Computed values

We ran r2SCAN on Mn substituting for Al at the Σ3 (111)[1-10] symmetric tilt grain boundary in CsCl-type NiAl (solute coverage of 1.76 nm⁻²) and found that its minimum Mn–Ni separation is 2.62 Å, its minimum Mn–Al separation is 2.90 Å, its Mn solute Bader net charge is 0.67 e, its dilation normal to the GB plane relative to the clean GB is 0.00 Å and its moment on the Mn solute atom is 3.87 Bohr magnetons.
When Al at the In position in bixbyite indium oxide in Ia-3 (charge +1, spin 1/2, on the In site with 6 O at a mean 2.19 Å, about C2 symmetry, nucleus: In with 6 O at 2.12 to 2.34 Å, 2.34 Å from the atom with the most spin, mean of 2 alike) is calculated with PBEsol on HSE06 geometries (remark: the isotropic part lacks core polarization), the A_iso(¹¹⁵In) is -34.6 MHz and the anisotropic ¹¹⁵In hyperfine interaction constant b (A∥ = a + 2b) is -1.38 MHz.
When Cu3Au-type ScIr3 (crystal structure from r2SCAN) is calculated with LAK + Boltzmann transport with a constant relaxation time (remark: the same calculation in r2SCAN missed its lab check on Hall coefficients for a constant mean free path), the normal Hall coefficient at 295 K (low field, negative for n-type conduction) is 1.25 ×10⁻¹⁰ m³/C.
When the gas-phase ion-pair formation e⁻ + TeH(OEt) → TeH⁻ + OEt⁺ (rearranged) + e⁻ is calculated with r2SCAN-D4//ωB97X-D3(BJ) (remark: not checked against measurements), the minimum energy thermochemically required for the reaction at 0 K is 6.27 eV.
We ran r2SCAN+rVV10 on non-polar orthorhombic (Pbcn) HfO2 with Zr on 75% of the cation sites, with the dopants filling adjacent cation planes in turn, normal to the polar phase's c axis (variable-cell relaxation to zero stress, Zr24Hf8O64 supercell) and found that its computed electronic band gap (counting any defect levels) is 5.10 eV.
When antipolar orthorhombic (Pbca) ZrO2 with Al on 6.25% of the cation sites, compensating vacancies on 1.56% of the O sites and uncompensated vacancies on 3.12% of the O sites (stress-free, one quasi-random Zr30Al2O61 cell) is calculated with r2SCAN (remark: not checked against measurements), the ΔE vs. Pca2_1 is 23.2 meV per formula unit.
When MoCl5 adsorbed on a full inhibitor layer of bis(dimethylamino)dimethylsilane (bound by SiMe2(NMe2)2 + H* → SiC4H12N* + C2H7N; 2.1 per nm²) on amorphous SiO2 with 4.1 OH per 100 Å² of surface (supercell area of 1.45 nm²) is calculated with rev-vdW-DF2//r2SCAN+rVV10 (remark: not checked against measurements; one patch of a glass that a learned potential made; the slab has a lower form), the molecular adsorption energy (negative if bound) is -0.85 eV.
We ran r2SCAN on r2SCAN+rVV10 geometries on an N atom (bonded to N and C) of intact adsorbed benzotriazole on Ir(111)-(2×2) with 0.25 ML of O in fcc sites (at a coverage of 0.98/nm²) and found that its N Bader charge (ground state) is -0.55 e, its QTAIM charge of N in the presence of the core hole, including the hole's charge is -0.75 e and its core-hole-induced increase in the adsorbate's Bader electron count (overestimates CT) is 0.76.
We ran transition-state theory on rev-vdW-DF2//r2SCAN+rVV10 on the reaction [C4H10O3P]* + HfCp(NMe2)3 → NMe2* + [C4H10O3P]Hf(C5H5)(NMe2)2* (HfCp(NMe2)3 = (cyclopentadienyl)tris(dimethylamido)hafnium) at a full inhibitor layer of butylphosphonic acid (bound by BuPO3H2 → PC4H10O3* + ½ H2; 5.4 per nm²) on bare Cu(111) (1.48 nm² cell, gas at 10 Pa) (remark: not checked against measurements; a higher saddle may lie on the way; a product has no bond to the surface, and might desorb; a surface atom is drawn up, over an unknown barrier; an inhibitor lifts off the surface, over an unknown barrier; from a constrained structure, not a true saddle; the product can fall back, so it assumes a further step that takes 1 s; the true top may be higher; with estimated vibrations) and found that its log10(r_net / s⁻¹) per site at 150 °C, competing reactions neglected is -15.9, its log10(r_net / s⁻¹) per site at 250 °C, competing reactions neglected is -15.8 and its log10(r_net / s⁻¹) per site at 350 °C, competing reactions neglected is -15.8.
We ran RPBE-D3//r2SCAN+rVV10 on SiHMe3 adsorbed on Si(100)-(2×1), with one NH2 and one H on each dimer, and every NH2 on the same side of the row (molecularly adsorbed at 0.85 per nm²) (remark: not checked against measurements) and found that its binding energy to the surface (negative if bound) is -0.40 eV.
We ran HISS on nitrogen substituting for oxygen in amorphous indium gallium oxide with In:Ga = 1:1 (first shell of the O site before the defect is introduced: Ga at 2.02 Å, In at 2.09, 2.17 and 2.33 Å) (remark: a learned potential made the glass; not checked against measurements, and a related check on crystals missed; a single hole may be bound too weakly; one site in one model) and found that its effective U parameter (correlation energy) is -0.35 eV.
When Al(CH3)3 adsorbed on Al-terminated θ-CuAl2(001) precovered with 1.6 hfac per nm² (1.83 nm² cell, hfac: hexafluoroacetylacetonate) is calculated with optB88-vdW//rev-vdW-DF2 (remark: the same calculation in rev-vdW-DF2 missed its lab check on clean surfaces; the surface itself rearranges; the clean surface's cell may differ in width), the change in E_ads with respect to the pristine surface (positive = less strongly bound) is 0.06 eV.
We ran PBEsol on interstitial F in a stack of monoclinic HfO2(001) sandwiched between Ti3AlC(001) electrodes (electrode side of interface 1, 4.1 Å from the interface, 7.5×10¹³ /cm²) (remark: one site in one model; not checked against measurements) and found that its defect formation energy at the electrode Fermi level, referenced to F2 molecules is -2.33 eV.
When MoO2Cl2 adsorbed on a full inhibitor layer of benzenethiol (bound by PhSH → C6H5* + S* + ½ H2; 2.0 per nm²), less one molecule per cell, on bare Mo(110) (1.54 nm² cell, gas at 10 Pa) is calculated with transition-state theory on optB88-vdW//r2SCAN+rVV10 (remark: not checked against measurements; with estimated vibrations), the log10 θeq of the intact molecule at 400 °C, neglecting reactions is 0.0.
We ran ωB97M-V/SMD//B3LYP-D4 on the cleavage of the Si–O bond by NH3 in water for the Si(OH)F2-OSiH3 cluster model of SiO2 (explicit solvation by 3 further H2O, 1 mol dm⁻³ etchant, by an associative mechanism) (remark: this method missed its lab check) and found that its Int3 adduct free energy vs. free reactants (25 °C) is 44.4 kJ mol⁻¹, its ΔG_TS4 relative to the sum of the isolated reactants (Si-O scission, T = 25 °C) is 45.5 kJ mol⁻¹ and its ΔG of the product complex vs. separated reactants (25 °C) is 19.2 kJ mol⁻¹.
We ran r2SCAN+rVV10 on the reaction Hf(NMe2)4 → C8H23HfN4* + H* (by C-H scission; Hf(NMe2)4 = tetrakis(dimethylamido)hafnium) at a full inhibitor layer of hexanethiol (bound by HexSH → C6H13S* + ½ H2; 5.7 per nm²), less one molecule per cell, on clean (0001) facet of Ru (supercell area of 1.57 nm²) (remark: not checked against measurements; from a constrained structure, not a true saddle) and found that its ΔE‡ relative to the separated reactants is 3.06 eV, its activation energy from the adsorbed state is 3.77 eV and its transition-state energy difference between the inhibited and uninhibited surfaces (inhibited − uninhibited, each at its best site) is 6.63 eV.
We ran r2SCAN on r2SCAN+rVV10 geometries on a surface Ti atom (bonded to 8 Si, and to Cl of the adsorbate; 0.1 Å above the adsorbate-free surface's top heavy atom; one of 2 alike) beside reacted SiH2Cl2 (split into SiH2 (on Si and Ti) and 2 × Cl (on Ti)) on TiSi2(001) (Strukturbericht C54, clean surface) (at a coverage of 0.64/nm²) (remark: the thin slab distorts; the surface is metastable, as it has a lower form; other products may be lower) and found that its Ti Bader charge (ground state) is 1.40 e, its QTAIM charge of Ti in the presence of the core hole, including the hole's charge is 0.99 e and its range of initial-state Ti 2p3/2 core-level shifts among like atoms (max − min) is 0.10 eV.
When an O atom (neighbours Ga at 1.81 Å (which has 4 O), Zn at 1.91 Å (4 O), Zn at 1.96 Å (5 O); 5.08 Å from the defect) at interstitial H (charge 0; as H on metal; nearest metals Zn at 1.7 Å, Zn at 1.8 Å, Zn at 2.1 Å, Ga at 3.3 Å and Ga at 3.5 Å) in amorphous gallium zinc oxide with an atomic Ga:Zn ratio of 2:1 is calculated with HSE06 on r2SCAN geometries (remark: a learned potential made the glass; this form is never the stable one in HSE06), the integrated s spin density within the atom's PAW sphere is 0.003 electrons and the p-orbital spin population in the atom's PAW sphere is 0.067 electrons.
We ran HSE06 + Boltzmann transport with a constant relaxation time on Sr3Au2 in R-3 (crystal structure from r2SCAN) (remark: the same calculation in r2SCAN missed its lab check on Hall coefficients for a constant mean free path; the mean Hall coefficient's sign depends on the scattering that is assumed) and found that its ordinary Hall effect (OHE) coefficient in a weak a-axis magnetic field at 295 K (negative for electrons) is -2.55 ×10⁻¹⁰ m³/C, its normal Hall coefficient at 295 K in a weak magnetic field parallel to c (negative for n-type conduction) is 1.76 ×10⁻¹⁰ m³/C and its low-field ordinary Hall constant at 295 K, averaged over field directions (positive if hole-like) is -1.12 ×10⁻¹⁰ m³/C.
We ran ωB97M-V/SMD//B3LYP-D4 on the cleavage of the Si–O bond by HF in water for the Si(OSiH3)F2-OSiH3 cluster model of SiO2 (explicit solvation by 2 further H2O, 1 mol dm⁻³ etchant, by an associative mechanism) (remark: this method missed its lab check; rough, as its top isn't a saddle) and found that its gas-phase electronic component of the free-energy barrier at 25 °C is -6.0 kJ mol⁻¹, its continuum solvation contribution to the Gibbs energy of activation at 25 °C is -27.4 kJ mol⁻¹, its ΔZPVE term in ΔG‡ (25 °C) is 16.4 kJ mol⁻¹, its ΔH‡_thermal (25 °C, excl. ZPE) is -5.6 kJ mol⁻¹ and its activation entropy term −TΔS‡ at 25 °C is 65.1 kJ mol⁻¹.
When an ordered monolayer of the phosphonic acid C11H25O4P (R-PO(OH)2 → RPO3H* + ½ H2, R = 11-hydroxyundecyl) on clean W(110) single-crystal surface (molecular coverage 4.72 nm⁻², 1 per periodic cell) is calculated with rev-vdW-DF2 (remark: this kind of calculation missed its lab check; such changes were mostly too negative), the ΔΦ is -3.46 eV.
We ran RPBE//rev-vdW-DF2 on the surface reaction Al(CH3)2* + TiF4* ⟶ Al(CH3)2F* + TiF3* on the Al-terminated Al3Ti(110) slab (remark: the saddle has no imaginary mode on a rigid slab) and found that its reaction barrier referenced to the separately adsorbed reactants is 0.64 eV.
When the gas-phase reaction InH2Et → InH + C2H6 is calculated with PBE0-D3(BJ) (remark: not checked against measurements), the single-step barrier height in enthalpy at 298 K is 221.7 kJ mol⁻¹ and the single-step entropy of activation, ΔS‡, at 298 K and 1 bar is 3 J/(mol K).
We ran r2SCAN on a silicon–nitrogen divacancy in beta-silicon nitride in P6_3/m (lowest-energy structure taken separately for each charge) (remark: the supercell may bias an open shell's anisotropy; not checked against measurements) and found that its algebraically smallest eigenvalue of Pij, the elastic dipole tensor, in the 0 charge state (positive if the crystal expands) is 5.0 eV, its intermediate eigenvalue of the elastic dipole tensor in charge state 0 (positive for lattice expansion) is 6.8 eV and its elastic dipole tensor, max. principal value (q = 0, > 0 for expansion) is 14.8 eV.
We ran r2SCAN+rVV10 on zinc blende AlN with B on 6.25% of the cation sites (stress-free, one quasi-random Al45B3N48 cell) and found that its ECN of Al is 4.0, its mean bond length around Al is 1.885 Å, its ECN of B is 3.9, its mean bond length around B is 1.667 Å, its ECN of N is 3.9 and its mean bond length around N is 1.862 Å.
We ran r2SCAN with semicore states on an In atom (bonded to 6 O at 2.15 to 2.26 Å) in amorphous indium zinc oxide with an atomic In:Zn ratio of 1:1 (sample 1, generated by quenching, no defect introduced) (remark: such values missed their lab check, which had only other elements; a learned potential made the glass) and found that its ¹¹⁵In quadrupolar coupling constant C_Q is -174 MHz.
We ran rev-vdW-DF2//r2SCAN+rVV10 on the reaction O-H* + HfBr4 → O-HfBr3* + HBr (first ligand exchange) on hydroxylated monoclinic HfO2(-111), with 2.3 terminal OH and 2.3 bridging OH per nm² (1.31 nm² cell) (remark: r2SCAN+rVV10 missed its lab check on barriers; a lower path may exist; other bonds change too) and found that its activation barrier relative to the adsorbed state is 0.71 eV, its ΔETS with reactants at infinite separation as reference is -1.51 eV, its ΔE‡_rev (referenced to an intermediate) is 1.04 eV and its overall barrier height, largest energy difference between any state and a later, higher one, counting desorption is 1.07 eV.
When an O atom (bonded to 3 Ga; 3.70 Å from the defect) at an O vacancy (charge 0; the missing O was bonded to 1 In and 2 Ga; nearest metals In at 1.4 Å, Ga at 2.0 Å, Ga at 2.5 Å, Zn at 3.5 Å and Ga at 3.5 Å) in amorphous multicomponent oxide with In, Ga and Zn cations in a mole ratio of 2:3:1 is calculated with LAK on r2SCAN geometries (remark: such values missed their lab check; a learned potential made the glass), the C_Q(¹⁷O) is 4.53 MHz.
When NH3 adsorbed on Rh(111) precovered with 3.0 CH2CHCH2 per nm² (1.01 nm² cell) is calculated with optB88-vdW//rev-vdW-DF2 (remark: the same calculation in rev-vdW-DF2 missed its lab check on clean surfaces), the ΔE_ads (negative for stable adsorption) is -0.77 eV and the change in E_ads with respect to the pristine surface (positive = less strongly bound) is 0.36 eV.
We ran B3LYP-D4/C-PCM with no outer waters on the [RuF4(H2O)2]²⁻ dianion in the aqueous phase (oct., spin mult. 1) and found that its shortest ruthenium–fluorine bond length is 2.114 Å, its longest Ru–F bond is 2.122 Å and its length of the Ru–O(aqua) bond is 2.188 Å.
We ran LAK on r2SCAN geometries on an O atom (bonded to 2 Ga at 1.83 to 1.84 Å) in amorphous multicomponent oxide with In, Ga and Zn cations in a mole ratio of 1:3:2 (sample 3, generated by quenching, no defect introduced) (remark: such values missed their lab check; a learned potential made the glass) and found that its C_Q(¹⁷O) is 4.12 MHz.
When Al at the Si position in hafnium silicate in I4_1/amd (charge 0, spin 1/2, about Cs symmetry, nucleus: Al with 4 O at 1.70 to 1.82 Å, part of the defect, 1.82 Å from the atom with the most spin) is calculated with r2SCAN on HSE06 geometries (remark: a lower, rearranged state exists), the Voronoi atomic spin population ρ is -0.009 electrons.